Relaxed structures from a DFT study of AlH(CH3)Cl adsorbed on Al/Ru-terminated RuAl(110)

They can include metastable forms and reference structures, such as a clean host or a free molecule. Learned potentials proposed many of the starting structures, and made any amorphous part.

A slab (Al33CClH4Ru32), relaxed in rev-vdW-DF2 with the first 32 atoms held:
71
Lattice="10.3674 0 0 -3.4558 9.7744 0 0 0 25" pbc="T T F"
Ru 0.864 1.222 6
Al 3.456 1.222 6
Ru 6.048 1.222 6
Al 8.639 1.222 6
Al 0 3.665 6
Ru 2.592 3.665 6
Al 5.184 3.665 6
Ru 7.776 3.665 6
Ru -0.864 6.109 6
Al 1.728 6.109 6
Ru 4.32 6.109 6
Al 6.912 6.109 6
Al -1.728 8.553 6
Ru 0.864 8.553 6
Al 3.456 8.553 6
Ru 6.048 8.553 6
Al 0 0 8.116
Ru 2.592 0 8.116
Al 5.184 0 8.116
Ru 7.776 0 8.116
Ru -0.864 2.444 8.116
Al 1.728 2.444 8.116
Ru 4.32 2.444 8.116
Al 6.912 2.444 8.116
Al -1.728 4.887 8.116
Ru 0.864 4.887 8.116
Al 3.456 4.887 8.116
Ru 6.048 4.887 8.116
Ru -2.592 7.331 8.116
Al 0 7.331 8.116
Ru 2.592 7.331 8.116
Al 5.184 7.331 8.116
Ru 0.88 1.222 10.213
Al 3.457 1.224 10.215
Ru 6.047 1.222 10.216
Al 8.64 1.223 10.206
Al -0.002 3.664 10.213
Ru 2.593 3.664 10.207
Al 5.179 3.659 10.215
Ru 7.766 3.669 10.208
Ru -0.866 6.113 10.213
Al 1.73 6.109 10.197
Ru 4.327 6.103 10.208
Al 6.921 6.131 10.229
Ru 6.046 8.543 10.209
Ru 0.86 8.556 10.207
Al 3.455 8.552 10.214
Al -1.743 8.542 10.275
Ru 7.764 0.016 12.3
Al 10.353 0.007 12.257
Ru 4.329 2.436 12.302
Al 1.718 2.455 12.345
Ru 9.481 2.453 12.296
Al -1.702 4.883 12.316
Ru 0.89 4.904 12.287
Al 3.482 4.862 12.335
Ru 6.058 4.888 12.28
Ru 2.583 7.297 12.289
Al 5.157 7.342 12.331
Al -0.018 7.359 12.3
Ru 2.623 0.046 12.435
Al 6.902 2.451 12.352
Al 1.732 9.743 12.352
Ru 7.714 7.313 12.454
H 3.149 0.113 14.038
Al -1.968 9.033 14.476
Cl -2.067 6.812 14.905
H 0.634 1.232 15.874
C 0.725 0.148 16.043
H 6.637 9.522 16.273
H -2.099 9.767 16.932

A slab (Al33CClH4Ru32), relaxed in rev-vdW-DF2 with the first 32 atoms held:
71
Lattice="10.3674 0 0 -3.4558 9.7744 0 0 0 25" pbc="T T F"
Ru 0.864 1.222 6
Al 3.456 1.222 6
Ru 6.048 1.222 6
Al 8.639 1.222 6
Al 0 3.665 6
Ru 2.592 3.665 6
Al 5.184 3.665 6
Ru 7.776 3.665 6
Ru -0.864 6.109 6
Al 1.728 6.109 6
Ru 4.32 6.109 6
Al 6.912 6.109 6
Al -1.728 8.553 6
Ru 0.864 8.553 6
Al 3.456 8.553 6
Ru 6.048 8.553 6
Al 0 0 8.116
Ru 2.592 0 8.116
Al 5.184 0 8.116
Ru 7.776 0 8.116
Ru -0.864 2.444 8.116
Al 1.728 2.444 8.116
Ru 4.32 2.444 8.116
Al 6.912 2.444 8.116
Al -1.728 4.887 8.116
Ru 0.864 4.887 8.116
Al 3.456 4.887 8.116
Ru 6.048 4.887 8.116
Ru -2.592 7.331 8.116
Al 0 7.331 8.116
Ru 2.592 7.331 8.116
Al 5.184 7.331 8.116
Ru 0.87 1.218 10.214
Al 3.462 1.229 10.205
Ru 6.068 1.22 10.21
Al 8.647 1.232 10.212
Al -0.01 3.651 10.211
Ru 2.577 3.671 10.207
Al 5.178 3.657 10.215
Ru 7.772 3.669 10.208
Ru -0.85 6.099 10.212
Al 1.746 6.136 10.23
Ru 4.323 6.111 10.211
Al 6.919 6.115 10.2
Al -1.734 8.545 10.215
Ru 0.858 8.544 10.209
Ru 6.037 8.559 10.21
Al 3.436 8.534 10.277
Al 5.168 0.012 12.246
Ru 2.576 0.019 12.29
Ru -0.857 2.44 12.308
Al 1.714 2.453 12.348
Ru 4.293 2.451 12.305
Al 6.899 2.454 12.347
Al -1.708 4.864 12.338
Ru 0.869 4.886 12.271
Al 3.483 4.88 12.301
Ru 6.07 4.905 12.284
Al -0.021 7.345 12.339
Ru 7.768 7.299 12.297
Al 5.159 7.352 12.307
Ru 7.81 0.047 12.41
Al 6.915 9.746 12.352
Ru 2.541 7.312 12.488
H 8.265 0.099 14.041
H 2.536 6.226 14.376
Al 3.188 8.97 14.415
C 2.934 7.073 14.999
H 3.881 6.696 15.411
Cl 5.723 0.51 15.845
H 2.182 7.184 15.795

A slab (Al33CClH4Ru32), relaxed in rev-vdW-DF2 with the first 32 atoms held:
71
Lattice="10.3674 0 0 -3.4558 9.7744 0 0 0 25" pbc="T T F"
Ru 0.864 1.222 6
Al 3.456 1.222 6
Ru 6.048 1.222 6
Al 8.639 1.222 6
Al 0 3.665 6
Ru 2.592 3.665 6
Al 5.184 3.665 6
Ru 7.776 3.665 6
Ru -0.864 6.109 6
Al 1.728 6.109 6
Ru 4.32 6.109 6
Al 6.912 6.109 6
Al -1.728 8.553 6
Ru 0.864 8.553 6
Al 3.456 8.553 6
Ru 6.048 8.553 6
Al 0 0 8.116
Ru 2.592 0 8.116
Al 5.184 0 8.116
Ru 7.776 0 8.116
Ru -0.864 2.444 8.116
Al 1.728 2.444 8.116
Ru 4.32 2.444 8.116
Al 6.912 2.444 8.116
Al -1.728 4.887 8.116
Ru 0.864 4.887 8.116
Al 3.456 4.887 8.116
Ru 6.048 4.887 8.116
Ru -2.592 7.331 8.116
Al 0 7.331 8.116
Ru 2.592 7.331 8.116
Al 5.184 7.331 8.116
Ru 0.87 1.23 10.21
Al 3.436 1.196 10.23
Ru 6.037 1.234 10.207
Al 8.635 1.214 10.206
Al 0.006 3.674 10.215
Ru 2.606 3.655 10.212
Al 5.195 3.68 10.211
Ru 7.782 3.661 10.214
Ru -0.873 6.117 10.21
Al 1.725 6.1 10.2
Ru 4.315 6.111 10.208
Al 6.904 6.098 10.212
Ru 0.863 8.549 10.211
Ru 6.057 8.534 10.21
Al 3.462 8.561 10.215
Al -1.716 8.578 10.277
Al 10.351 0.011 12.249
Ru 7.76 0.021 12.305
Ru 4.323 2.439 12.271
Al 1.708 2.458 12.339
Al 6.9 2.453 12.348
Ru 9.481 2.452 12.29
Ru 0.891 4.904 12.297
Al 3.484 4.876 12.338
Ru 6.053 4.88 12.309
Al -0.027 7.346 12.307
Ru 2.583 7.304 12.284
Al 5.17 7.338 12.348
Al 1.744 9.751 12.3
Al -1.7 4.893 12.352
Ru 7.743 7.283 12.408
Ru 2.593 0.053 12.489
H 7.849 6.829 14.037
H 3.625 0.426 14.378
Al -2.202 8.66 14.415
C -0.497 9.539 14.994
H 0.174 8.77 15.406
H 2.598 0.43 15.793
Cl 6.636 9.069 15.867
